Calculated properties

## HgZnTe2 [P1], Cd substituting for Zn (site 1 of 3), 1 in 6
HSE06 results
calculated largest gap near EF: 0.833 eV
calculated ε(lowest unoccupied) − ε(highest occupied): 0.833 eV

## Ca2HfO4 [Pbam, no. 55]
r²SCAN+SOC results
V/N: 13 Å3/atom

## ScAg2Sb [P4/mmm], neutral Sb-on-Sc antisite, 32-atom cell
r²SCAN results
density of electronic states g(E) within roughly 0.4 eV on either side of the Fermi level: 0.299 states/eV per atom

## Sc8C3Se3O [R-3m, no. 166], neutral interstitial O, 30-atom cell, from the pure elements
SevenNet-l3i5 (machine-learned potential) results
defect formation energy: -5.3 eV

## Tl2HgSiSe4 [I-42m, no. 121], neutral Hg vacancy, 32-atom cell, from the pure elements
HSE06 results
remark: doubtful: it includes the strain energy of another functional's geometry
defect formation energy: 2.6 eV

## Mg4IrPtSi2 [P-6m2, no. 187], (11-20) facet, 4.2 Å film
PBEsol results
surface energy per unit area: 1.4 J/m²

## K2HgGeSe4 [I-42m], (100) surface, 11.9 Å film
HISS results
calculated lowest direct bandgap: 3.001 eV

## Pb4Sn2S3Te3 [P3m1], Li substituting for Sn (next to 3 S and 3 Te), 1 in 6
r²SCAN+rVV10 results
substitution energy E_sub: -1.2 eV

## PbMn2Br6, I-on-Br substitution (next to 3 Mn) in a sheet, 1 in 18
BEEF-vdW results
calculated largest gap near EF: 1.891 eV
calculated ε(lowest unoccupied) − ε(highest occupied): 1.891 eV

## Te2O3F2 [P-1, no. 2], Se-on-O substitution (site 3 of 3), 1 in 12
rVV10 results
substitution energy E_sub: 3.2 eV

## Zr4TiIn3 [I4/mmm], (100) surface, 8.7 Å film
HSE06 results
calculated bandgap: 0.0 eV

## LaPt2Ge [Pnma, no. 62], (100) facet, 3.8 Å film
HSE06 results
calculated bandgap: 0.0 eV

## Fr2NaInF6 [Fm-3m]
PBEsol results
remark: without LO-TO splitting
highest phonon wavenumber at q = 0 (without LO–TO splitting): 456 1/cm

## rock-salt USb, (001) facet, 9.1 Å film
LDA results
net magnetization: 1.3 μ_B/atom

## Ag2ZnF5 [Cmcm, no. 63], (110) facet, 8.0 Å film
PBEsol results
surface energy per unit area: 0.2 J/m²

## LaCu2InGe [P4/nmm], (100) surface, 4.3 Å film
r²SCAN results
surface energy per unit area: 1.2 J/m²

## RbCaH3 [Pm-3m, no. 221]
N12-SX results
calculated largest gap near EF: 4.469 eV
calculated ε(lowest unoccupied) − ε(highest occupied): 4.469 eV

## Ca2Mg3Ir [P6_3/mmc, no. 194]
HSE06 results
calculated bandgap: 0.0 eV

## CaMg4Au2 [P42/mnm], (001) surface, 4.4 Å film
HSE06 results
calculated bandgap: 0.0 eV

## La3CuAl3Si2 [P31m, no. 157], neutral interstitial Cu, 27-atom cell
MS0 results
density of electronic states g(E) within roughly 0.4 eV on either side of the Fermi level: 0.376 states/eV per atom

## Nb5MoC3N3 [P3m1, no. 156], neutral N vacancy (site 1 of 3), 48-atom cell, from the pure elements
PET-OMat-S (machine-learned potential) results
defect formation energy: 1.9 eV

## Hf2PdCu [P4/mmm, no. 123], Mo-on-Hf substitution, 1 in 16
MACE-MPA-0 (machine-learned potential) results
substitution energy E_sub: 0.9 eV

## Hg6SeTe5 [Pm, no. 6], neutral H interstitial, 24-atom cell
r²SCAN results
calculated ε(lowest unoccupied) − ε(highest occupied): 0.000 eV

## ordered Hf2.5Ti1.5Zn [Amm2, no. 38]
PET-MAD-S 1.6 (machine-learned potential) results
isotropic aggregate VS: 1.766 km/s
Debye temperature ΘD from the average sound velocity: 220.8 K

## Ta4Nb2C5 [C2/m, no. 12], (110) facet, 13.5 Å film
r²SCAN+SOC results
density of electronic states g(E) within roughly 0.2 eV on either side of the Fermi level: 0.397 states/eV per atom

## Sc2Bi3SbTe9 [P1, no. 1], neutral antisite Te on the Sc sublattice (site 2 of 2), 30-atom cell, from the pure elements
PET-MAD-S 1.6+D3(BJ) (machine-learned potential) results
defect formation energy: 4.1 eV

## Na3LiWO5 [P-1, no. 2], neutral O vacancy (site 4 of 5), 40-atom cell
DD-PBE0 results
remark: doubtful
calculated largest gap near EF: 3.429 eV

## Ta5Mo [P-3m1, no. 164], vanadium-on-Mo substitution, 1 in 6
HSE06 results
substitution energy E_sub: 0.7 eV

## NaSrBO3 [P2_1/c, no. 14], neutral Sr vacancy, 48-atom cell
WC results
total spin magnetic moment of the cell: 1.998 μ_B
highest spin moment of any atom: 0.193 μ_B

## VSn2S2Se4 [Cm, no. 8], atomically thin sheet, 2 layers
rVV10 results
density of electronic states g(E) within roughly 0.2 eV on either side of the Fermi level: 0.384 states/eV per atom
spin polarization P close to the Fermi level: 47.30 %
highest spin moment of any atom: 0.816 μ_B

## W2MoN3 [P-6m2, no. 187]
vdW-DF results
density of electronic states g(E) within roughly 0.4 eV on either side of the Fermi level: 0.533 states/eV per atom

## Y4IrTe3 [Cmmm, no. 65], Sc-on-Y substitution (next to 2 Ir and 4 Te), 1 in 16
PBEsol results
density of electronic states g(E) within roughly 0.4 eV on either side of the Fermi level: 0.619 states/eV per atom